DFT results

Q: What does PBEsol on rescaled r2SCAN geometries give for Ta₂N [P3̄m1] (remark: not checked against measurements)?
A: The bulk ballistic G/A along [11̄00] (T = 300 K) is 0.697 ×10¹⁵ S/m².